DFT results

compound	system	method	remark	mean Ir-C bond length between added atoms and substrate [Å]	mean Ir-H bond length between added atoms and substrate [Å]	mean Ir-Si bond length between added atoms and substrate [Å]
fcc Ir(100) under a thin melt-quenched SiOCH layer	layer of 47 atoms per nm², mean of 2 samples, 118 Å² surface cell	r²SCAN	a learned potential made the layer	2.15	1.76	2.55